Pt-Cu-Au compound PtCu6Au3 [P21/m] by DFT (r2SCAN) => D(E_F) with spin-orbit interaction 0.30 per eV per atom